DFT (PBEsol) run on Ta₂Rh₃ in Fdd2, orthorhombic, (010) surface plane, 13.1 Å film finished: surface energy = 3.04 J/m2